First-principles data

According to r²SCAN on r²SCAN+rVV10 geometries, a free-standing (001) film of 6 cation layers cut from polar orthorhombic (Pca21) Hf0.5Zr0.5O2 (polar axis c, Hf and Zr in alternate planes, 1×2 cell, with 2 × (OH⁻ added on the positive face and H⁺ added on the negative face), doped with 2 Sc for Hf and 1 O vacancy per 53 Å² cell, dopants in the outermost cation layer at the polarization's positive face) (remark: not checked against measurements; includes a lasting rearrangement of the host; sensitive to the arrangement of H) has a change in vacuum-level offset upon doping (positive-polarization face minus negative-polarization face) of 0.34 eV.

According to LDA on r²SCAN+rVV10 geometries, an unsupported (001) nanosheet comprising 6 cationic layers of orthorhombic Pca21-Hf0.5Zr0.5O2 (polar axis c, Hf and Zr in alternate planes, 1×2 cell, with 2 × (OH⁻ added on the positive face and H⁺ added on the negative face), doped with 1 Ce for Hf per 53 Å² cell, dopants in the middle layers) (remark: not checked against measurements; sensitive to the arrangement of H; its sign can depend on which middle layer the dopants took) has a change in vacuum-level offset upon doping (positive-polarization face minus negative-polarization face) of 0.13 eV.

At the r²SCAN+rVV10 level, an unsupported (001) nanosheet comprising 6 cationic layers of orthorhombic Pca21-Hf0.5Zr0.5O2 (polar axis c, Hf and Zr in alternate planes, 1×2 cell, with 2 × (OH⁻ added on the positive face and H⁺ added on the negative face), doped with 1 La for Hf and 1 F for O per 53 Å² cell, dopants in the middle layers) (remark: not checked against measurements; includes a lasting rearrangement of the host; includes a rearrangement of a face; sensitive to the arrangement of H; its sign can depend on which middle layer the dopants took) shows a change in vacuum-level offset upon doping (positive-polarization face minus negative-polarization face) of 0.35 eV.

According to LDA on r²SCAN+rVV10 geometries, a freestanding (101)-oriented tetragonal HfO2 (P42/nmc) thin film with a thickness of 6 cation layers (indexed on a 3.6 × 3.6 × 5.2 Å cell, with 2 H2O taken up on each face, doped with 1 La for Hf and 1 interstitial H per 45 Å² cell, dopants in the outermost cation layer at the face with the lower vacuum level before doping) (remark: not checked against measurements; includes the doped film's leaving its phase; sensitive to the arrangement of H) has a change in vacuum level difference upon doping (initially higher-E_vac face minus initially lower-E_vac face) of 2.27 eV.

At the PBEsol on r²SCAN+rVV10 geometries level, a (0001) slab in vacuum with 7 cation layers cleaved from bulk wurtzite ZnO (space group P6_3mc) (2×2 cell, with 2 × (OH⁻ added on the positive face and H⁺ added on the negative face), doped with 1 Ga for Zn and 1 N for O per 36 Å² cell, dopants in the outermost cation layer at the polarization's negative face) (remark: not checked against measurements; sensitive to the arrangement of H) shows a change in vacuum-level offset upon doping (positive-polarization face minus negative-polarization face) of 0.00 eV.

According to r²SCAN on r²SCAN+rVV10 geometries, an unsupported (111) nanosheet comprising 6 cationic layers of orthorhombic Pca21-ZrO2 (polar axis c, 1 OH⁻ on the positive face and 1 H⁺ on the negative face, with 2 La for Zr and 1 O vacancy per 46 Å² cell, dopants in the outermost cation layer at the positive face) (remark: not checked against measurements; sensitive to the arrangement of H) has a change in vacuum-level offset upon doping (positive-polarization face minus negative-polarization face) of -1.22 eV.

According to LDA on r²SCAN+rVV10 geometries, an unsupported (001) nanosheet comprising 6 cationic layers of orthorhombic Pca21-ZrO2 (c-axis polarization, 1×2 cell (53 Å²) containing 1 O vacancy and 2 Dy in place of Zr, the dopants in the outermost cation plane on the P+ side, with 2 OH⁻ adsorbed on P+ and 2 H⁺ on P−) (remark: not checked against measurements; includes a lasting rearrangement of the host; sensitive to the arrangement of H) has a change in vacuum-level offset upon doping (positive-polarization face minus negative-polarization face) of 0.19 eV.

According to r²SCAN on r²SCAN+rVV10 geometries, an unsupported 6-cation-layer HfO2 (-111) slab cleaved from the monoclinic P21/c phase (with 2 H2O taken up on each face, doped with 1 Ti for Hf per 44 Å² cell, dopants in the second cation layer) (remark: not checked against measurements; sensitive to the arrangement of H) has a doping-induced change in the vacuum level difference (dopant-side surface minus opposite surface) of 0.21 eV.

According to r²SCAN on r²SCAN+rVV10 geometries, an unsupported 6-cation-layer Hf0.5Zr0.5O2 (001) slab cleaved from the monoclinic P21/c phase (Hf and Zr in alternate planes, 2×1 cell, bare, doped with 2 In for Hf and 1 O vacancy per 53 Å² cell, dopants in the middle layers) (remark: not checked against measurements; its sign can depend on which middle layer the dopants took) has a change in vacuum level difference upon doping (initially higher-E_vac face minus initially lower-E_vac face) of -0.32 eV.

According to LDA on r²SCAN+rVV10 geometries, a free-standing (001) film of 6 cation layers cut from monoclinic (P21/c) Hf0.5Zr0.5O2 (Hf and Zr in alternate planes, 2×1 cell, bare, doped with 2 Sm for Hf and 1 O vacancy per 53 Å² cell, dopants in the middle layers) (remark: not checked against measurements; includes a rearrangement of a face; its sign can depend on which middle layer the dopants took) has a change in vacuum level difference upon doping (initially higher-E_vac face minus initially lower-E_vac face) of -0.53 eV.

At the r²SCAN+rVV10 level, a freestanding (101)-oriented tetragonal HfO2 (P42/nmc) thin film with a thickness of 6 cation layers (orientation indexed to a 3.6 × 3.6 × 5.2 Å cell, each surface covered with 2 H2O, 2 substitutional Al at Hf sites with 1 vacant O site in each 45 Å² lateral cell, dopants in the middle of the slab) (remark: not checked against measurements; sensitive to the arrangement of H; its sign can depend on which middle layer the dopants took) shows a change in vacuum level difference upon doping (initially higher-E_vac face minus initially lower-E_vac face) of -0.97 eV.

At the PBEsol on r²SCAN+rVV10 geometries level, an unsupported (001) nanosheet comprising 6 cationic layers of orthorhombic Pca21-ZrO2 (polar direction [001], 1×2 periodicity, 2 each of OH⁻/H⁺ adsorbed on the positive/negative surface, 2 Zr-site Y and 1 V_O, all per 53 Å² cell, dopants in the film's center) (remark: not checked against measurements; the doped film is only metastable; includes a rearrangement of a face; sensitive to the arrangement of H; its sign can depend on which middle layer the dopants took) shows a change in vacuum-level offset upon doping (positive-polarization face minus negative-polarization face) of -1.31 eV.